Calculated properties

GaAl4As3Sb2 (I-4m2), (100) surface, 4.2 Å film / DFT-r2SCAN / ionization potential: 5.34 eV